Relaxed structures from a DFT study of the reaction N-H* + SnMe(NMe2)3 → N-SnMe(NMe2)2* + HNMe2 (first ligand exchange) on β-Si3N4(0001) with 6.0 NH2 and 6.0 NH per nm²

They can include metastable forms, forms that only their symmetry keeps from distorting, and reference structures, such as a clean host or a free molecule. Many lattices were held, and may come from another functional. Learned potentials proposed many of the starting structures, and made any amorphous part.

A slab (7 C, 66 H, 72 N, 45 Si and 1 Sn atoms), relaxed in r2SCAN+rVV10 with the first 60 atoms held:
191
Lattice="13.1581 0 0 -6.5791 11.3953 0 0 0 30" pbc="T T F"
H 10.907 0.976 6
H 6.859 1.361 6
H 1.971 1.461 6
H 4.328 4.775 6
H 0.28 5.159 6
H 8.55 5.26 6
H -2.251 8.573 6
H 6.859 8.958 6
H 1.971 9.058 6
H 4.546 1.866 6.36
H -0.657 2.727 6.36
H 9.269 3.005 6.359
H -2.033 5.664 6.36
H 5.922 6.525 6.36
H 2.689 6.803 6.359
H 4.546 9.463 6.36
H -0.657 10.323 6.36
H -3.89 10.602 6.359
N 8.772 0 7.197
Si 10.487 0.212 7.197
Si 7.731 1.379 7.197
Si 1.52 2.207 7.197
N -0.203 2.392 7.197
N 4.609 2.426 7.197
N 8.752 2.779 7.197
N 2.193 3.798 7.197
Si 3.908 4.011 7.197
Si 1.152 5.177 7.197
Si 8.099 6.006 7.197
N -1.97 6.225 7.197
N 6.376 6.191 7.197
N 2.173 6.577 7.197
N -4.386 7.597 7.197
Si -2.672 7.809 7.197
Si 7.731 8.975 7.197
Si 1.52 9.804 7.197
N -0.203 9.989 7.197
N 4.609 10.023 7.197
N -4.406 10.375 7.197
N 4.386 0 8.649
N 10.985 1.02 8.649
N 1.97 1.372 8.649
N 6.783 1.406 8.649
Si 5.059 1.591 8.649
Si -1.152 2.42 8.649
Si 9.251 3.586 8.649
N -2.193 3.799 8.649
N 4.406 4.818 8.649
N 0.203 5.205 8.649
N 8.549 5.171 8.649
Si -1.52 5.389 8.649
Si 5.427 6.218 8.649
Si 2.672 7.384 8.649
N 4.386 7.597 8.649
N -2.173 8.617 8.649
N 1.97 8.969 8.649
N 6.782 9.003 8.649
Si 5.059 9.188 8.649
Si -1.152 10.017 8.649
Si -3.908 11.183 8.649
N 8.773 -0.001 10.128
Si 10.494 0.2 10.104
Si 7.739 1.389 10.1
Si 1.505 2.207 10.102
N -0.22 2.39 10.095
N 4.616 2.414 10.093
N 8.76 2.792 10.093
N 2.193 3.798 10.132
Si 3.914 3.999 10.101
Si 1.159 5.188 10.101
Si 8.086 6.006 10.102
N -1.962 6.211 10.094
N 6.361 6.189 10.094
N 2.183 6.589 10.092
N -4.386 7.597 10.132
Si -2.664 7.797 10.102
Si 7.738 8.988 10.1
Si 1.506 9.804 10.102
N -0.219 9.989 10.094
N 4.618 10.01 10.095
N -4.399 10.389 10.094
N 4.385 0.001 11.644
N 10.992 0.999 11.561
N 1.948 1.374 11.558
N 6.794 1.422 11.551
Si 5.075 1.587 11.553
Si -1.164 2.406 11.557
Si 9.247 3.599 11.556
N -2.192 3.797 11.645
N 4.413 4.8 11.556
N 0.217 5.218 11.555
N 8.532 5.173 11.555
Si -1.504 5.384 11.554
Si 5.418 6.206 11.556
Si 2.669 7.399 11.552
N 4.388 7.596 11.647
N -2.166 8.6 11.556
N 1.95 8.969 11.554
N 6.795 9.019 11.555
Si 5.073 9.185 11.557
Si -1.163 10.008 11.555
Si -3.912 11.199 11.555
N -0.159 2.426 12.939
N 4.559 2.45 12.935
N 8.758 2.722 12.937
N -2.014 6.248 12.937
N 6.424 6.218 12.939
N 2.188 6.512 12.93
N -0.162 10.024 12.937
N 4.552 10.042 12.942
N -4.399 10.318 12.937
Si 10.471 0.226 13.028
Si 7.724 1.362 13.012
Si 1.534 2.208 13.02
Si 3.897 4.022 13.016
Si 1.147 5.16 13.016
Si 8.119 6.004 13.019
Si -2.677 7.821 13.016
Si 7.73 8.956 13.011
Si 1.533 9.802 13.02
N 2.193 3.795 13.184
N -4.382 7.594 13.181
N 2.187 11.393 13.172
H 4.145 1.815 13.619
H 9.518 2.659 13.617
H -0.497 3.109 13.619
H -2.438 5.614 13.617
H 2.949 6.459 13.609
H 6.088 6.902 13.619
H 4.096 9.411 13.605
H -3.637 10.267 13.616
H -0.492 10.717 13.611
N 10.911 1.122 14.434
N 6.718 1.298 14.414
N 2.092 1.371 14.427
N 4.341 4.923 14.427
N 0.148 5.104 14.426
N 8.688 5.169 14.42
N -2.233 8.723 14.424
N 6.714 8.896 14.411
N 2.081 8.954 14.416
H 1.784 0.415 14.547
H 11.894 1.352 14.517
H 6.06 2.055 14.547
H 8.398 4.209 14.549
H 5.325 5.13 14.545
H -0.521 5.853 14.547
H 1.792 7.983 14.453
H -1.251 8.945 14.53
H 6.038 9.646 14.487
H 10.553 0.744 15.309
H 7.223 1.088 15.265
H 2.007 1.899 15.287
H 3.937 4.565 15.283
H 0.65 4.911 15.283
H 8.64 5.695 15.283
H -2.634 8.376 15.286
H 7.214 8.749 15.279
H 1.863 9.419 15.301
H 4.464 8.211 15.867
H 5.883 10.486 16.583
H 12.584 0.832 16.837
H -0.136 11.061 16.833
C 4.339 7.945 16.916
H -0.291 8.637 16.896
H 3.72 7.048 16.975
H 7.98 0.456 17.229
N 1.432 9.76 17.321
C 5.668 11.287 17.295
H 1.102 7.684 17.416
H 5.313 7.737 17.365
C 0.741 11.021 17.496
C 0.567 8.625 17.585
N 4.24 11.358 17.576
Sn 3.374 9.537 17.953
H 10.849 2.001 18.068
H 6.284 11.124 18.198
C 10.545 1.042 18.513
H 0.376 11.189 18.526
H 0.163 8.607 18.613
H 9.477 1.108 18.735
H 11.085 0.935 19.47
H 4.292 7.272 19.785
N 3.394 9.165 19.975
H 2.633 7.211 20.42
C 3.572 7.797 20.418
H 2.295 10.896 20.448
H 1.415 9.387 20.77
C 2.413 9.862 20.784
H 3.963 7.775 21.446
H 2.738 9.895 21.835

A slab (7 C, 66 H, 72 N, 45 Si and 1 Sn atoms), relaxed in r2SCAN+rVV10 with the first 60 atoms held:
191
Lattice="13.1581 0 0 -6.5791 11.3953 0 0 0 30" pbc="T T F"
H 10.907 0.976 6
H 6.859 1.361 6
H 1.971 1.461 6
H 4.328 4.775 6
H 0.28 5.159 6
H 8.55 5.26 6
H -2.251 8.573 6
H 6.859 8.958 6
H 1.971 9.058 6
H 4.546 1.866 6.36
H -0.657 2.727 6.36
H 9.269 3.005 6.359
H -2.033 5.664 6.36
H 5.922 6.525 6.36
H 2.689 6.803 6.359
H 4.546 9.463 6.36
H -0.657 10.323 6.36
H -3.89 10.602 6.359
N 8.772 0 7.197
Si 10.487 0.212 7.197
Si 7.731 1.379 7.197
Si 1.52 2.207 7.197
N -0.203 2.392 7.197
N 4.609 2.426 7.197
N 8.752 2.779 7.197
N 2.193 3.798 7.197
Si 3.908 4.011 7.197
Si 1.152 5.177 7.197
Si 8.099 6.006 7.197
N -1.97 6.225 7.197
N 6.376 6.191 7.197
N 2.173 6.577 7.197
N -4.386 7.597 7.197
Si -2.672 7.809 7.197
Si 7.731 8.975 7.197
Si 1.52 9.804 7.197
N -0.203 9.989 7.197
N 4.609 10.023 7.197
N -4.406 10.375 7.197
N 4.386 0 8.649
N 10.985 1.02 8.649
N 1.97 1.372 8.649
N 6.783 1.406 8.649
Si 5.059 1.591 8.649
Si -1.152 2.42 8.649
Si 9.251 3.586 8.649
N -2.193 3.799 8.649
N 4.406 4.818 8.649
N 0.203 5.205 8.649
N 8.549 5.171 8.649
Si -1.52 5.389 8.649
Si 5.427 6.218 8.649
Si 2.672 7.384 8.649
N 4.386 7.597 8.649
N -2.173 8.617 8.649
N 1.97 8.969 8.649
N 6.782 9.003 8.649
Si 5.059 9.188 8.649
Si -1.152 10.017 8.649
Si -3.908 11.183 8.649
Si 10.492 0.2 10.1
Si 7.74 1.388 10.099
Si 1.506 2.208 10.1
N -0.218 2.393 10.094
N 4.616 2.414 10.093
N 8.761 2.791 10.093
N 2.193 3.799 10.131
Si 3.914 3.999 10.101
Si 1.159 5.19 10.101
Si 8.086 6.005 10.102
N -1.962 6.211 10.095
N 6.36 6.19 10.095
N 2.182 6.591 10.095
N -4.385 7.596 10.132
Si -2.664 7.797 10.102
Si 7.739 8.986 10.1
Si 1.505 9.801 10.108
N -0.219 9.988 10.094
N 4.617 10.009 10.094
N -4.399 10.387 10.092
N 2.193 11.392 10.129
N 6.795 1.421 11.549
N 4.386 -0.001 11.644
N 10.991 1.002 11.551
N 1.952 1.373 11.552
Si 5.077 1.584 11.551
Si -1.163 2.406 11.556
Si 9.248 3.599 11.555
N -2.191 3.798 11.648
N 4.414 4.8 11.557
N 0.215 5.22 11.555
N 8.53 5.173 11.556
Si -1.506 5.385 11.557
Si 5.417 6.207 11.556
Si 2.666 7.401 11.556
N -2.166 8.599 11.556
N 1.942 8.968 11.568
N 6.795 9.016 11.556
Si 5.075 9.185 11.554
Si -1.161 10.006 11.556
Si -3.91 11.197 11.552
N 4.386 7.597 11.652
N -0.157 2.41 12.937
N 4.561 2.445 12.934
N 8.76 2.72 12.935
N 6.421 6.222 12.941
N -2.019 6.25 12.941
N 2.195 6.497 12.937
N -0.161 10.027 12.939
N 4.562 10.052 12.937
N -4.4 10.32 12.934
Si 10.476 0.234 13.018
Si 7.727 1.361 13.009
Si 1.536 2.199 13.016
Si 3.898 4.015 13.013
Si 1.143 5.145 13.015
Si 8.117 6.006 13.02
Si -2.68 7.826 13.02
Si 7.727 8.96 13.014
Si 1.532 9.81 13.043
N 8.771 0 13.173
N 2.195 3.788 13.179
N -4.386 7.596 13.183
H 4.134 1.812 13.612
H 9.524 2.652 13.611
H -0.5 3.076 13.63
H -2.46 5.617 13.612
H 2.985 6.391 13.579
H 6.085 6.905 13.621
H 4.129 9.411 13.602
H -3.638 10.268 13.613
H -0.503 10.707 13.618
H 1.881 7.922 14.246
N 10.886 1.131 14.429
N 6.712 1.314 14.407
N 2.108 1.365 14.419
N 4.336 4.919 14.425
N 0.135 5.073 14.413
N 8.681 5.165 14.418
N -2.244 8.738 14.423
N 2.03 8.92 14.421
N 6.724 8.911 14.429
H 1.792 0.413 14.55
H 6.071 2.092 14.502
H 8.398 4.2 14.528
H 5.317 5.134 14.548
H -0.568 5.792 14.517
H 6.076 9.685 14.527
H 11.863 1.324 14.598
H -1.262 8.943 14.562
H 10.418 0.745 15.25
H 7.212 1.145 15.272
H 2.028 1.901 15.274
H 3.926 4.562 15.279
H 0.619 4.897 15.284
H 8.606 5.679 15.286
H -2.672 8.413 15.28
H 7.249 8.765 15.283
H 5.141 0.29 15.869
H 0.035 7.441 15.965
H 4.895 8.037 16.137
Sn 2.456 9.202 16.374
H 5.093 2.479 16.67
H 3.716 6.835 16.68
C 4.07 7.857 16.83
N 5.069 0.398 16.877
H 3.46 1.821 16.941
N 3 11.102 16.89
H 8.786 1.658 17.032
H 7.573 0.35 17.144
C 0.063 7.568 17.052
H 5.037 10.592 17.082
H -3.34 10.691 17.096
C 4.529 1.703 17.198
H -1.812 9.76 17.189
C 8.595 0.64 17.412
H 11.245 0.903 17.356
H -0.977 7.568 17.415
N 0.718 8.812 17.397
C -2.289 10.71 17.441
H 0.547 6.672 17.49
C 4.299 11.273 17.517
H 4.41 7.98 17.86
H 4.63 1.887 18.273
H 8.628 0.702 18.514
H -2.301 10.801 18.533
H 4.279 11.106 18.608
C 0.768 9.006 18.833
H 1.288 9.937 19.078
H -0.251 9.083 19.24
H 1.269 8.181 19.373

A slab (7 C, 66 H, 72 N, 45 Si and 1 Sn atoms), relaxed in r2SCAN+rVV10 with the first 60 atoms held:
191
Lattice="13.1581 0 0 -6.5791 11.3953 0 0 0 30" pbc="T T F"
H 10.907 0.976 6
H 6.859 1.361 6
H 1.971 1.461 6
H 4.328 4.775 6
H 0.28 5.159 6
H 8.55 5.26 6
H -2.251 8.573 6
H 6.859 8.958 6
H 1.971 9.058 6
H 4.546 1.866 6.36
H -0.657 2.727 6.36
H 9.269 3.005 6.359
H -2.033 5.664 6.36
H 5.922 6.525 6.36
H 2.689 6.803 6.359
H 4.546 9.463 6.36
H -0.657 10.323 6.36
H -3.89 10.602 6.359
N 8.772 0 7.197
Si 10.487 0.212 7.197
Si 7.731 1.379 7.197
Si 1.52 2.207 7.197
N -0.203 2.392 7.197
N 4.609 2.426 7.197
N 8.752 2.779 7.197
N 2.193 3.798 7.197
Si 3.908 4.011 7.197
Si 1.152 5.177 7.197
Si 8.099 6.006 7.197
N -1.97 6.225 7.197
N 6.376 6.191 7.197
N 2.173 6.577 7.197
N -4.386 7.597 7.197
Si -2.672 7.809 7.197
Si 7.731 8.975 7.197
Si 1.52 9.804 7.197
N -0.203 9.989 7.197
N 4.609 10.023 7.197
N -4.406 10.375 7.197
N 4.386 0 8.649
N 10.985 1.02 8.649
N 1.97 1.372 8.649
N 6.783 1.406 8.649
Si 5.059 1.591 8.649
Si -1.152 2.42 8.649
Si 9.251 3.586 8.649
N -2.193 3.799 8.649
N 4.406 4.818 8.649
N 0.203 5.205 8.649
N 8.549 5.171 8.649
Si -1.52 5.389 8.649
Si 5.427 6.218 8.649
Si 2.672 7.384 8.649
N 4.386 7.597 8.649
N -2.173 8.617 8.649
N 1.97 8.969 8.649
N 6.782 9.003 8.649
Si 5.059 9.188 8.649
Si -1.152 10.017 8.649
Si -3.908 11.183 8.649
N 8.773 0 10.129
Si 10.495 0.199 10.102
Si 7.739 1.389 10.1
Si 1.506 2.208 10.101
N -0.219 2.391 10.094
N 4.618 2.414 10.095
N 8.759 2.793 10.094
N 2.194 3.799 10.132
Si 3.915 3.999 10.102
Si 1.16 5.189 10.101
Si 8.085 6.006 10.101
N -1.962 6.211 10.095
N 6.36 6.191 10.094
N 2.181 6.591 10.094
N -4.386 7.597 10.132
Si -2.664 7.797 10.102
Si 7.738 8.988 10.101
Si 1.506 9.804 10.102
N -0.219 9.989 10.093
N 4.619 10.009 10.094
N -4.398 10.389 10.094
N 4.388 0.001 11.646
N 10.993 0.998 11.556
N 1.955 1.376 11.554
N 6.796 1.42 11.554
Si 5.077 1.588 11.555
Si -1.164 2.405 11.555
Si 9.245 3.6 11.556
N 10.964 3.796 11.649
N 4.415 4.801 11.556
N 0.215 5.216 11.555
N 8.531 5.174 11.556
Si -1.505 5.382 11.555
Si 5.416 6.209 11.555
Si 2.666 7.403 11.555
N 4.386 7.598 11.648
N -2.166 8.6 11.556
N 1.95 8.974 11.555
N 6.796 9.019 11.557
Si 5.075 9.186 11.557
Si -1.161 10.006 11.554
Si -3.909 11.199 11.554
N -0.15 2.428 12.931
N 4.567 2.453 12.939
N 8.752 2.725 12.941
N -2.016 6.248 12.938
N 6.423 6.226 12.937
N 2.177 6.515 12.931
N -0.158 10.018 12.934
N 4.561 10.048 12.941
N -4.398 10.322 12.938
Si 10.479 0.229 13.027
Si 7.726 1.358 13.014
Si 1.541 2.209 13.016
Si 3.901 4.026 13.018
Si 1.147 5.157 13.015
Si 8.117 6.012 13.016
Si -2.676 7.822 13.017
Si 7.729 8.962 13.016
Si 1.537 9.803 13.025
N 8.774 -0.001 13.183
N 2.198 3.797 13.184
N -4.382 7.599 13.183
H 4.144 1.819 13.619
H 9.527 2.654 13.604
H -0.49 3.107 13.612
H -2.439 5.615 13.619
H 2.933 6.475 13.616
H 6.088 6.913 13.615
H 4.123 9.412 13.61
H -3.637 10.274 13.617
H -0.499 10.695 13.617
N 10.93 1.143 14.406
N 6.72 1.28 14.42
N 2.098 1.374 14.424
N 4.343 4.931 14.426
N 0.145 5.089 14.425
N 8.673 5.171 14.422
N -2.228 8.72 14.428
N 6.723 8.899 14.422
N 2.082 8.955 14.412
H 1.786 0.419 14.546
H 11.907 1.374 14.52
H 8.366 4.212 14.522
H 5.326 5.143 14.545
H -0.522 5.84 14.549
H 1.779 7.998 14.525
H -1.243 8.918 14.548
H 6.047 9.645 14.523
H 6.059 2.03 14.575
H 7.221 1.032 15.263
H 10.458 0.976 15.292
H 2.013 1.905 15.282
H 3.93 4.589 15.284
H 0.652 4.899 15.28
H 8.566 5.689 15.286
H -2.644 8.373 15.283
H 7.224 8.732 15.286
H 2.156 9.45 15.299
H 4.363 8.74 16.074
H 9.873 3.235 16.2
H 4.622 10.462 16.368
H 8.284 2.57 16.58
C 4.294 9.53 16.836
H 11.885 2.143 17.038
C 9.293 2.717 16.978
H 2.455 7.623 17.007
H -0.154 11.019 16.969
N 9.921 1.443 17.288
N 2.92 9.648 17.289
H 5.005 9.272 17.643
H 6.435 1.21 17.769
C 11.27 1.637 17.797
H 9.225 3.394 17.848
C 2.399 8.391 17.793
C 6.719 0.162 17.872
H 11.745 0.677 18.023
H 1.348 8.495 18.083
Sn 2.245 11.351 18.175
H 11.304 2.254 18.712
H 2.951 8.005 18.668
H -0.376 11.13 18.732
H 4.221 9.823 19.88
N 2.619 11.145 20.181
C 3.9 10.599 20.581
H 4.703 11.356 20.641
H 7.787 1.203 20.743
C 8.758 0.81 21.064
H 9.464 1.659 21.12
H 3.821 10.134 21.576
H 8.632 0.428 22.088

A slab (7 C, 66 H, 72 N, 45 Si and 1 Sn atoms), relaxed in r2SCAN+rVV10 with the first 60 atoms held:
191
Lattice="13.1581 0 0 -6.5791 11.3953 0 0 0 30" pbc="T T F"
H 10.907 0.976 6
H 6.859 1.361 6
H 1.971 1.461 6
H 4.328 4.775 6
H 0.28 5.159 6
H 8.55 5.26 6
H -2.251 8.573 6
H 6.859 8.958 6
H 1.971 9.058 6
H 4.546 1.866 6.36
H -0.657 2.727 6.36
H 9.269 3.005 6.359
H -2.033 5.664 6.36
H 5.922 6.525 6.36
H 2.689 6.803 6.359
H 4.546 9.463 6.36
H -0.657 10.323 6.36
H -3.89 10.602 6.359
N 8.772 0 7.197
Si 10.487 0.212 7.197
Si 7.731 1.379 7.197
Si 1.52 2.207 7.197
N -0.203 2.392 7.197
N 4.609 2.426 7.197
N 8.752 2.779 7.197
N 2.193 3.798 7.197
Si 3.908 4.011 7.197
Si 1.152 5.177 7.197
Si 8.099 6.006 7.197
N -1.97 6.225 7.197
N 6.376 6.191 7.197
N 2.173 6.577 7.197
N -4.386 7.597 7.197
Si -2.672 7.809 7.197
Si 7.731 8.975 7.197
Si 1.52 9.804 7.197
N -0.203 9.989 7.197
N 4.609 10.023 7.197
N -4.406 10.375 7.197
N 4.386 0 8.649
N 10.985 1.02 8.649
N 1.97 1.372 8.649
N 6.783 1.406 8.649
Si 5.059 1.591 8.649
Si -1.152 2.42 8.649
Si 9.251 3.586 8.649
N -2.193 3.799 8.649
N 4.406 4.818 8.649
N 0.203 5.205 8.649
N 8.549 5.171 8.649
Si -1.52 5.389 8.649
Si 5.427 6.218 8.649
Si 2.672 7.384 8.649
N 4.386 7.597 8.649
N -2.173 8.617 8.649
N 1.97 8.969 8.649
N 6.782 9.003 8.649
Si 5.059 9.188 8.649
Si -1.152 10.017 8.649
Si -3.908 11.183 8.649
N 8.773 0 10.129
Si 10.494 0.199 10.102
Si 7.739 1.389 10.1
Si 1.506 2.208 10.101
N -0.219 2.391 10.094
N 4.618 2.414 10.095
N 8.759 2.793 10.094
N 2.194 3.799 10.131
Si 3.915 3.999 10.102
Si 1.159 5.189 10.101
Si 8.085 6.006 10.101
N -1.962 6.211 10.095
N 6.36 6.19 10.094
N 2.181 6.591 10.094
N -4.386 7.597 10.132
Si -2.664 7.797 10.101
Si 7.738 8.988 10.101
Si 1.506 9.805 10.101
N -0.219 9.99 10.092
N 4.619 10.009 10.094
N -4.398 10.389 10.094
N 4.388 0.001 11.647
N 10.994 0.998 11.556
N 1.955 1.376 11.555
N 6.796 1.421 11.553
Si 5.077 1.588 11.556
Si -1.164 2.405 11.555
Si 9.245 3.6 11.557
N 10.964 3.796 11.649
N 4.414 4.801 11.556
N 0.215 5.216 11.555
N 8.53 5.174 11.557
Si -1.505 5.383 11.555
Si 5.415 6.209 11.555
Si 2.665 7.403 11.555
N 4.385 7.597 11.647
N -2.167 8.6 11.555
N 1.951 8.974 11.554
N 6.796 9.019 11.556
Si 5.074 9.185 11.556
Si -1.161 10.006 11.554
Si -3.909 11.199 11.555
N -0.151 2.428 12.931
N 4.565 2.453 12.939
N 8.752 2.725 12.942
N -2.018 6.248 12.937
N 6.422 6.226 12.937
N 2.175 6.517 12.932
N -0.156 10.017 12.934
N 4.561 10.045 12.939
N -4.399 10.323 12.938
Si 10.48 0.227 13.025
Si 7.726 1.358 13.013
Si 1.541 2.21 13.016
Si 3.9 4.026 13.018
Si 1.146 5.158 13.015
Si 8.116 6.012 13.016
Si -2.678 7.823 13.017
Si 7.727 8.963 13.017
Si 1.539 9.805 13.023
N 8.775 0 13.181
N 2.197 3.798 13.185
N -4.383 7.6 13.183
H 4.142 1.818 13.619
H 9.528 2.654 13.604
H -0.491 3.106 13.613
H -2.44 5.616 13.618
H 2.93 6.48 13.618
H 6.086 6.912 13.615
H 4.123 9.41 13.609
H -3.638 10.274 13.618
H -0.496 10.695 13.617
N 10.937 1.136 14.407
N 6.718 1.278 14.417
N 2.097 1.375 14.426
N 4.343 4.93 14.426
N 0.143 5.09 14.425
N 8.672 5.172 14.422
N -2.229 8.721 14.426
N 6.721 8.899 14.423
N 2.091 8.964 14.411
H 1.785 0.42 14.548
H 11.916 1.361 14.514
H 8.364 4.213 14.521
H 5.326 5.141 14.546
H 1.782 8.012 14.539
H -1.244 8.922 14.543
H 6.043 9.644 14.524
H 6.054 2.024 14.573
H -0.524 5.841 14.55
H 10.479 0.948 15.296
H 7.21 1.021 15.262
H 2.011 1.906 15.283
H 3.929 4.588 15.284
H 0.647 4.895 15.281
H 8.564 5.689 15.286
H -2.642 8.375 15.283
H 7.223 8.734 15.286
H 2.188 9.473 15.288
H 9.907 3.211 16.096
H 4.405 8.73 16.184
H 8.32 2.566 16.516
H 4.722 10.427 16.559
C 9.327 2.743 16.905
H 2.315 7.711 16.866
H -1.228 2.139 16.961
C 4.305 9.499 16.963
H -0.108 11.037 16.992
N 9.961 1.5 17.307
N 2.901 9.681 17.29
H 6.491 1.258 17.736
H 9.254 3.477 17.727
C 2.271 8.437 17.692
C 11.317 1.726 17.777
H 4.918 9.185 17.826
C 6.764 0.211 17.875
H 1.215 8.596 17.936
H 11.779 0.794 18.112
Sn 8.881 0.017 18.186
H 11.366 2.44 18.617
H 2.753 7.96 18.563
H -0.342 11.219 18.748
N 9.539 0.008 20.133
H 9.481 2.105 20.239
H 2.915 9.319 20.369
C 9.297 1.232 20.874
C 2.702 10.227 20.939
H 8.269 1.313 21.274
H 1.663 10.161 21.313
H 9.981 1.3 21.732
H 3.358 10.223 21.822

A slab (7 C, 66 H, 72 N, 45 Si and 1 Sn atoms), relaxed in r2SCAN+rVV10 with the first 60 atoms held:
191
Lattice="13.1581 0 0 -6.5791 11.3953 0 0 0 30" pbc="T T F"
H 10.907 0.976 6
H 6.859 1.361 6
H 1.971 1.461 6
H 4.328 4.775 6
H 0.28 5.159 6
H 8.55 5.26 6
H -2.251 8.573 6
H 6.859 8.958 6
H 1.971 9.058 6
H 4.546 1.866 6.36
H -0.657 2.727 6.36
H 9.269 3.005 6.359
H -2.033 5.664 6.36
H 5.922 6.525 6.36
H 2.689 6.803 6.359
H 4.546 9.463 6.36
H -0.657 10.323 6.36
H -3.89 10.602 6.359
N 8.772 0 7.197
Si 10.487 0.212 7.197
Si 7.731 1.379 7.197
Si 1.52 2.207 7.197
N -0.203 2.392 7.197
N 4.609 2.426 7.197
N 8.752 2.779 7.197
N 2.193 3.798 7.197
Si 3.908 4.011 7.197
Si 1.152 5.177 7.197
Si 8.099 6.006 7.197
N -1.97 6.225 7.197
N 6.376 6.191 7.197
N 2.173 6.577 7.197
N -4.386 7.597 7.197
Si -2.672 7.809 7.197
Si 7.731 8.975 7.197
Si 1.52 9.804 7.197
N -0.203 9.989 7.197
N 4.609 10.023 7.197
N -4.406 10.375 7.197
N 4.386 0 8.649
N 10.985 1.02 8.649
N 1.97 1.372 8.649
N 6.783 1.406 8.649
Si 5.059 1.591 8.649
Si -1.152 2.42 8.649
Si 9.251 3.586 8.649
N -2.193 3.799 8.649
N 4.406 4.818 8.649
N 0.203 5.205 8.649
N 8.549 5.171 8.649
Si -1.52 5.389 8.649
Si 5.427 6.218 8.649
Si 2.672 7.384 8.649
N 4.386 7.597 8.649
N -2.173 8.617 8.649
N 1.97 8.969 8.649
N 6.782 9.003 8.649
Si 5.059 9.188 8.649
Si -1.152 10.017 8.649
Si -3.908 11.183 8.649
N 8.772 -0.001 10.13
Si 10.493 0.199 10.102
Si 7.739 1.389 10.1
Si 1.505 2.207 10.101
N -0.219 2.39 10.095
N 4.617 2.414 10.093
N 8.76 2.792 10.093
N 2.193 3.798 10.13
Si 3.913 3.999 10.101
Si 1.159 5.189 10.1
Si 8.085 6.006 10.102
N -1.962 6.211 10.094
N 6.36 6.19 10.095
N 2.181 6.59 10.094
N -4.386 7.597 10.131
Si -2.664 7.797 10.102
Si 7.738 8.987 10.1
Si 1.506 9.803 10.103
N -0.219 9.989 10.094
N 4.618 10.009 10.095
N -4.398 10.388 10.093
N 4.387 0.001 11.645
N 10.991 0.999 11.558
N 1.951 1.374 11.555
N 6.794 1.423 11.553
Si 5.075 1.588 11.554
Si -1.163 2.405 11.557
Si 9.247 3.601 11.554
N -2.192 3.796 11.646
N 4.411 4.801 11.557
N 0.215 5.216 11.552
N 8.531 5.173 11.556
Si -1.505 5.383 11.554
Si 5.416 6.207 11.556
Si 2.666 7.4 11.557
N 4.385 7.596 11.649
N -2.165 8.599 11.556
N 1.95 8.972 11.557
N 6.795 9.017 11.555
Si 5.074 9.184 11.558
Si -1.162 10.006 11.556
Si -3.91 11.198 11.554
N -0.159 2.415 12.939
N 4.556 2.45 12.936
N 8.759 2.724 12.936
N -2.018 6.246 12.936
N 6.421 6.219 12.939
N 2.176 6.514 12.935
N -0.158 10.024 12.938
N 4.558 10.045 12.941
N -4.399 10.32 12.935
Si 10.474 0.224 13.022
Si 7.725 1.364 13.013
Si 1.535 2.204 13.017
Si 3.894 4.023 13.016
Si 1.142 5.155 13.014
Si 8.116 6.006 13.018
Si -2.68 7.82 13.016
Si 7.728 8.959 13.013
Si 1.537 9.805 13.024
N 8.77 0.002 13.179
N 2.191 3.794 13.181
N -4.384 7.595 13.18
H 4.129 1.815 13.612
H 9.521 2.669 13.615
H -0.496 3.098 13.62
H -2.448 5.613 13.613
H 2.935 6.465 13.616
H 6.088 6.909 13.615
H 4.124 9.412 13.617
H -3.639 10.27 13.615
H -0.492 10.713 13.614
N 10.911 1.123 14.433
N 6.714 1.311 14.415
N 2.101 1.37 14.422
N 4.337 4.922 14.43
N 0.131 5.075 14.413
N 8.678 5.174 14.425
N -2.232 8.721 14.423
N 6.725 8.889 14.416
N 2.091 8.965 14.422
H 1.792 0.415 14.547
H 6.041 2.061 14.515
H 8.378 4.215 14.547
H 5.322 5.132 14.538
H -0.548 5.815 14.535
H 1.784 8.003 14.495
H -1.253 8.948 14.535
H 6.048 9.631 14.537
H 11.891 1.33 14.569
H 10.478 0.79 15.285
H 7.224 1.159 15.276
H 2.022 1.9 15.281
H 3.95 4.539 15.284
H 0.628 4.877 15.272
H 8.597 5.702 15.284
H -2.647 8.395 15.286
H 7.22 8.694 15.276
H 1.958 9.465 15.303
H -0.231 10.719 16.236
H 2.526 6.547 16.37
H 4.268 9.617 16.38
H 0.795 6.793 16.689
H 5.235 8.166 16.68
H 8.486 0.695 16.811
H -0.303 9.065 16.842
C 4.912 9.126 17.118
C 0.044 10.076 17.084
C 1.776 6.681 17.153
H 5.812 9.749 17.242
N 1.483 10.081 17.296
C 1.986 11.391 17.66
H 1.773 5.813 17.815
H 3.041 11.328 17.939
H -0.525 10.427 17.963
Sn 2.268 8.447 18.263
N 4.227 8.982 18.391
H 8.017 0.452 18.503
H 5.422 7.324 19.034
C 5.053 8.309 19.375
H 5.937 8.922 19.603
H 0.432 6.637 19.915
N 1.704 8.283 20.219
H 4.497 8.158 20.303
H -0.424 8.113 20.415
C 0.508 7.532 20.54
H 2.714 10.052 20.734
H 0.945 10.176 20.878
C 1.809 9.499 21.005
H 0.539 7.198 21.588
H 1.874 9.256 22.076
